First-principles data

At the ωB97M(2)//PBE0-D3(BJ) level, the gas-phase reaction GaMe2(OiPr) → GaMe2 + OiPr (remark: not checked against measurements) shows a bond dissociation enthalpy at 298 K of 412.7 kJ mol⁻¹.

At the r²SCAN-D4//PBE0-D3(BJ) level, the gas-phase reaction SrCp2 → SrCp + Cp (remark: not checked against measurements) shows a bond dissociation enthalpy at 298 K of 360.2 kJ mol⁻¹.

At the ωB97M-V//PBE0-D3(BJ) level, the gas-phase reaction InH2(OEt) → InH(OEt) + H (remark: not checked against measurements) shows a bond dissociation enthalpy at 298 K of 295.5 kJ mol⁻¹, a G(products) − G(reactants) at 298 K and 1 bar of 261 kJ mol⁻¹, a G(products) − G(reactants) at 500 K and 1 bar of 238 kJ mol⁻¹ and a G(products) − G(reactants) at 700 K and 1 bar of 214 kJ mol⁻¹.

According to ωB97M(2)//PBE0-D3(BJ), the gas-phase reaction Ir(C5Me5)(chd) → Ir(chd) + C5Me5 (chd: 1,3-cyclohexadiene) (remark: not checked against measurements) has a bond dissociation enthalpy at 298 K of 564.9 kJ mol⁻¹.